First-principles data

NaCl-type AlN with 33.3% Ca and 16.7% Ta substitution on the cation sublattice, fully relaxed, single Al₂₄Ca₁₆Ta₈N₄₈ SQS
functional: PBEsol
remark: not checked against measurements
cell length a: 4.468 Å